We ran r2SCAN+rVV10 on the clean Pt(111) surface after uptake of 3.7 Br atoms/nm² (0.80 nm² supercell) (remark: from a provisional projection; r2SCAN+rVV10's magnetism here may be an artefact) and found that its avg. ICOHP (Pt–Pt back bonds, intact), before modification, surface Pt binding 1 added Br is -1.08 eV and its ⟨ICOHP⟩ of intact Pt–Pt backbonds, after modification, surface Pt with 1 added Br is -1.03 eV.